DFT results

r²SCAN+rVV10 shifted to the HSE06 gap gives C24H20N2O6 (space group #2) an onset of direct absorption at 1 per μm of 3.36 eV, a theoretical onset above band gap of 0.02 eV, an onset of direct absorption at 10 per μm of 4.15 eV, a direct absorption at 589 nm of 0.00 per μm and an efficiency of an ideal solar cell 0.5 μm thick by direct absorption of 1.0 %.

r²SCAN shifted to the HSE06 gap gives SrPbBr2F2 (space group #99) an onset of direct absorption at 1 per μm of 4.40 eV, a theoretical onset above band gap of 0.07 eV, an onset of direct absorption at 10 per μm of 5.15 eV, a direct absorption at 589 nm of 0.00 per μm and an efficiency of an ideal solar cell 0.5 μm thick by direct absorption of 0.0 %.

r²SCAN+rVV10 shifted to the HSE06 gap gives C6H4N2O5 (space group P212121) an onset of direct absorption at 1 per μm of 3.13 eV, a theoretical onset above band gap of 0.00 eV, an onset of direct absorption at 10 per μm of 3.15 eV, a direct absorption at 589 nm of 0.00 per μm and an efficiency of an ideal solar cell 0.5 μm thick by direct absorption of 3.2 %.

r²SCAN+U shifted to the HSE06 gap gives NaLiMnO3 (space group #12) an onset of direct absorption at 1 per μm of 3.81 eV, a theoretical onset above band gap of 0.11 eV, an onset of direct absorption at 10 per μm of 4.04 eV, a direct absorption at 589 nm of 0.00 per μm and an efficiency of an ideal solar cell 0.5 μm thick by direct absorption of 0.2 %.